Simulation summary

In2O2F (space group Ibca); r²SCAN+rVV10, for the best-conducting or the mean polarisation; first plasmon energy Ep (best-conducting or mean polarisation): 2.29 eV
Lu5Zr2TiN8 (space group C2/m, monoclinic), wavelength: 555, thickness: 200; PBEsol, for the best-conducting or the mean polarisation; first plasmon energy Ep (best-conducting or mean polarisation): 1.80 eV
Zn3SiAs4 (space group I-42m, tetragonal); r²SCAN+rVV10, for the best-conducting or the mean polarisation (remark: above a zero of ε1 at 2.03 eV that is too damped to count); first plasmon energy Ep (best-conducting or mean polarisation): 16.07 eV
RhPdAl2 (space group Fm-3m, cubic); r²SCAN, for the best-conducting or the mean polarisation (remark: above a zero of ε1 at 2.40 eV that is too damped to count); first plasmon energy Ep (best-conducting or mean polarisation): 19.31 eV